Calculated properties

Compound & Space group & System & Method & Result \\
\hline
In4SbP3 & P-43m & - & Boltzmann equation in r2SCAN+rVV10 & wave-like tunneling fraction of the lattice thermal conductivity at 300 K from the Boltzmann transport equation with r2SCAN 0.64 %; κph anisotropy ratio (max/min, 300 K, r2SCAN-BTE) 1.00; κ_lat along the lowest-conductivity axis (T = 300 K, BTE, r²SCAN) 18.63 W/(m K); average frequency-normalised phonon linewidth at 300 K (Boltzmann transport, r2SCAN) 0.51 %; average lattice thermal conductivity at 300 K (r2SCAN+rVV10) 18.63 W/(m K) \\
La2Sc2Ga2O & I4/mmm & - & r2SCAN & ρ_calc 5.51 g/cm^3; energy relative to the most stable decomposition products -80 meV atom⁻¹; energy of cohesion 4.93 eV atom⁻¹; electronic DOS g(EF) 0.33 per eV per atom \\
yttrium cyanamide & R3̄c & - & HSE06 & computed band gap 5.23 eV \\
wurtz-stannite AgCd₂GaS₄ & - & temperature: 500 & Boltzmann equation in r2SCAN & Tr(κL)/3 at 500 K from DFT (r2SCAN) and the Boltzmann transport equation 1.06 W/(m K); κ_lat along the lowest-conductivity axis (T = 500 K, BTE, r²SCAN) 1.01 W/(m K); κph anisotropy ratio (max/min, 500 K, r2SCAN-BTE) 1.11; average frequency-normalised phonon linewidth at 500 K (Boltzmann transport, r2SCAN) 4.37 %; wave-like tunneling fraction of the lattice thermal conductivity at 500 K from the Boltzmann transport equation with r2SCAN 13.41 % \\